Simulation summary

Calculations on the band of the skeletal bend at N bonded to two C and Hf (mixed with the torsion of CH3 bonded to N; torsion of CH3 bonded to C; one mode per cell) at the reacting site before the step O-H* + O-Hf(NEtMe)3* → (O)2Hf(NEtMe)2* + HNEtMe (earlier: Hf(NEtMe)4 binds at O-H and loses NEtMe as HNEtMe) on amorphous SiO2 with 4.1 OH/nm² (lateral cell size 1.5 nm²) with DFT-PBEsol (remark: not checked against measurements; one small patch, and a learned potential made the glass; less sure, as it couples to atoms that were held; rough, from few k-points) yield an IR intensity per cell summed over both in-plane directions of 110 km/mol.
With rev-vdW-DF2, we obtain for the band of the umbrella of GeH3 bonded to Ge (one mode per cell) at the reacting site before the step GeH3* → GeH* + H2(g) (at two bonded surface atoms (Ge-GeH3 and Ge-H)) on otherwise H-terminated Si(110) (lateral cell size 1.3 nm²) (remark: not checked against measurements) an IR intensity per cell with the field normal to the surface of 91 km/mol.